Calculated properties

r2SCAN meta-GGA predicts that a trigonal MgBe<sub>7</sub>O<sub>8</sub>(11-20) slab (P3m1) has an E<sub>surf</sub> of 0.93 J/m².
r2SCAN+rVV10 predicts that trigonal LiNb<sub>3</sub>SbBr<sub>3</sub>Cl<sub>4</sub> (P3m1) has a shear modulus G of 16 GPa and a Young's modulus of elasticity of 41 GPa.
r2SCAN meta-GGA predicts that tetragonal MnAlSi (P4/nmm) has a net spin moment of 0.00 μ_B/atom.
Boltzmann equation in PET-MAD, on a structure that the potential relaxed and DFT didn't predicts that orthorhombic Pd<sub>2</sub>SnO<sub>6</sub> (Pnnm) (temperature: 300) has an average κ<sub>L</sub> at 300 K (MLIP, BTE) of 15.00 W/m-K, a largest principal value of the lattice thermal conductivity tensor at 300 K (machine learning interatomic potential, phonon BTE) of 16.00 W/m-K, a lattice thermal conductivity along the least conductive direction at 300 K (BTE, machine-learned potential) of 13.84 W/m-K, a ratio of maximum to minimum directional lattice thermal conductivity at 300 K from the Boltzmann transport equation with a machine learning interatomic potential of 1.16, a mean lattice contribution to the thermal conductivity at 300 K with all elements monoisotopic (Boltzmann equation, machine-learnt potential) of 15.30 W/m-K and a mean ratio of phonon linewidth to phonon frequency at 300 K from the Boltzmann equation with MLIP force constants of 0.94 %.
r2SCAN meta-GGA predicts that NaSrCaGeN3 (C2/c) has a volume per atom of 15.0 Å³ per atom.
Eliashberg theory (on r2SCAN's linear response, with PBEsol's spin-orbit correction) predicts that trigonal Li<sub>3</sub>PtGe<sub>2</sub> (P-3m1) (spin-orbit: if heavy) has a T<sub>c</sub> (isotropic Migdal–Eliashberg) of 0.4 K, a r2SCAN superconducting critical temperature from the anisotropic Eliashberg equations with any spin–orbit coupling (SOC) correction applied of 0.4 K, an electron-phonon coupling constant of 0.42, an α²F-weighted log-average phonon energy from r2SCAN, including any correction for SOC of 14.2 meV, a linear specific heat coefficient γ<sub>el</sub> (r2SCAN, incl. any SOC correction) of 3.74 mJ/(mol K²) and a clean-limit London penetration depth (r2SCAN, with any spin-orbit correction) of 47 nm.
r2SCAN meta-GGA predicts that Sc8N7 (Fm-3m) has a shear modulus G of 147 GPa and a Young's modulus of elasticity of 352 GPa.
r2SCAN+rVV10 gives trigonal Sc<sub>2</sub>SCl<sub>2</sub> (P-3m1) a volume per atom of 20.6 Å³ per atom.
r2SCAN meta-GGA gives tetragonal Fe<sub>5</sub>CoNi<sub>4</sub> (P4/m) a density of 8.45 g/cm^3, a formation energy ΔE<sub>cp</sub> relative to the most competing phases of 50 meV/atom, an E<sub>coh</sub> of 4.75 eV per atom and a D(E<sub>F</sub>) of 0.72 per eV per atom.
phonons at Γ and the response to a field (r2SCAN+rVV10) predicts that β-V2O5 (P21/m) (temperature: 900, bands: hse06, carriers: electrons, doping: 19) has a static dielectric constant ε<sub>s</sub> (AMSET input) of 28.9 and an effective phonon energy for polar optical scattering of 82 meV.
r2SCAN meta-GGA gives cubic Ag<sub>3</sub>Sc<sub>2</sub>V<sub>3</sub>O<sub>12</sub> (Ia-3d) a volume per atom of 12.8 Å³ per atom.
r2SCAN meta-GGA gives tetragonal ScZrPd<sub>6</sub> (I4mm) a density of 10.11 g/cm^3, a formation energy ΔE<sub>cp</sub> relative to the most competing phases of 51 meV/atom, an E<sub>coh</sub> of 5.12 eV per atom and a D(E<sub>F</sub>) of 0.38 per eV per atom.
r2SCAN meta-GGA gives tetragonal Li<sub>2</sub>PdAu (P4/mmm) a formation energy from the elements of -0.50 eV per atom.
a photodiode's simulation (drift-diffusion, with HSE06's gap and AMSET on r2SCAN's bands) gives orthorhombic iridium diphosphide (Fdd2) (wavelength: 630, thickness: 600, diameter: 10, bias: 0.5, gap: HSE06, bands: semilocal) a photodiode 3 dB bandwidth of 20.89 GHz, a QE at 630 nm of 11 % and a bandwidth-efficiency product of 2.22 GHz.
Boltzmann equation in r2SCAN+U predicts that rhombohedral Tl<sub>2</sub>Mo<sub>4</sub>O<sub>13</sub> (R3) (temperature: 300) has a mean phonon Γ/ω at 300 K (r2SCAN+U BTE) of 8.70 %.
HSE06 with independent particles predicts that tetragonal CuAlGe<sub>2</sub>As<sub>4</sub> (I-4) (wavelength: 193) has an absorption coefficient α at λ = 193 nm from the HSE06 band structure of 168.82 per μm and an electronic dielectric constant ε<sub>∞</sub> (HSE06, IPA) of 11.80.
HSE06 with spin-orbit coupling where it matters, at 300 K predicts that trigonal Cd<sub>3</sub>I<sub>5</sub>Cl (P31m) has a density of states effective mass for electrons m<sub>de</sub> with the HSE06 hybrid functional of 1.84 m0.
r2SCAN meta-GGA gives a tetragonal MgSiTeO<sub>6</sub>(211) slab (P4<sub>2</sub>nm) (remark: may be polar) an E<sub>surf</sub> of 1.46 J/m².
phonons at Γ and the response to a field (r2SCAN) predicts that orthorhombic KGaSb<sub>4</sub> (Pnma) (temperature: 600, bands: hse06, carriers: holes, doping: 19) has a static dielectric constant ε<sub>s</sub> (AMSET input) of 13.6 and an effective phonon energy for polar optical scattering of 14 meV.
Boltzmann equation in r2SCAN predicts that tetragonal Ba<sub>2</sub>GeP<sub>4</sub> (I-42d) (temperature: 300) has an average lattice thermal conductivity at 300 K from the Boltzmann transport equation with r2SCAN of 1.76 W/m-K, a r2SCAN BTE phonon thermal conductivity κ<sub>ph</sub> in the direction of poorest heat conduction at 300 K of 1.44 W/m-K, a κ<sub>L</sub> anisotropy (max/min) at 300 K from the r²SCAN phonon BTE of 1.33, a ⟨Γ/ω⟩ (phonon BTE, r2SCAN, 300 K) of 2.26 % and a fraction of the phonon thermal conductivity carried by interband tunneling at 300 K (r2SCAN BTE) of 12.98 %.
r2SCAN meta-GGA gives the (11-1) surface of Sr2Pd9Sb3 (C2/c) an E<sub>vac</sub> − E<sub>F</sub> of 3.54 eV.
r2SCAN meta-GGA predicts that an orthorhombic Fe<sub>13</sub>Ga<sub>3</sub>(100) slab (Amm2) has an E<sub>surf</sub> of 1.93 J/m².
r2SCAN meta-GGA predicts that cubic CoNiBe<sub>6</sub> (Fm-3m) has a largest site-resolved magnetic moment of 1.00 μ_B, a magnetization of 0.15 T, an absolute value of the spin polarization at E<sub>F</sub> of 20 % and an energy of the lowest non-ferromagnetic order relative to the ferromagnetic state of 18 meV per magnetic atom.
r2SCAN meta-GGA predicts that a triclinic Cs<sub>3</sub>Al<sub>3</sub>OSe<sub>4</sub>S(1-10) slab (P-1) has an E<sub>surf</sub> of 0.18 J/m².
r2SCAN meta-GGA gives FeSn2GeS4 (P1) a formation energy from the elements of -0.34 eV per atom.
r2SCAN+DMFT at 600 K with a fixed double counting, paramagnetic, with an assumed rate for phonons predicts that full-Heusler Ru<sub>2</sub>MnGe (double counting: fixed, bands: r2scan, kelvin: 600) has a DMFT resistivity at 600 K of 148 μΩ·cm and a Seebeck coefficient S at T = 600 K from dynamical mean-field theory of -14 μV K⁻¹.
a learned potential, on a structure that the potential relaxed and DFT didn't gives hexagonal Nb<sub>3</sub>C<sub>2</sub>Se (P-6m2) a mean atomic volume of the structure optimised with a machine-learned potential and not with DFT of 13.03 Å³ per atom, a formation energy from a machine-learning potential on its own relaxed structure without DFT relaxation of -0.691 eV per atom and a MLIP energy above competing phases (MLIP-relaxed structure, no DFT relaxation) of 127 meV/atom.
r2SCAN meta-GGA gives cubic Fe<sub>2</sub>CoNi (Fm-3m) an incompressibility of 188 GPa.
HSE06 hybrid DFT gives Li2CdCl4 (P4122) a calculated band gap of 5.51 eV.
r2SCAN, from the Fermi surface gives hexagonal Ta<sub>4</sub>GeSi<sub>7</sub> (P6<sub>2</sub>22) a ⟨ω<sub>p</sub>⟩ of 3.12 eV.
r2SCAN meta-GGA gives tetragonal LiSnSb (P4/nmm) a visible light transmittance of a film 10 nm thick of 17 %, a negative of the ratio of the real to the imaginary part of the permittivity at 300 nm of 0.63, a R(300 nm) of 49 % and a ΔR between polarizations at 300 nm of 7 points.
Eliashberg theory (on r2SCAN's linear response, with PBEsol's spin-orbit correction) predicts that tetragonal TaWB<sub>2</sub> (I4<sub>1</sub>md) (spin-orbit: if heavy) has a coherence length ξ of the defect-free superconductor from r2SCAN, with any correction for spin-orbit interaction of 407 nm and a λ × mean-squared phonon energy from r2SCAN (SOC correction included, if any) of 749 meV².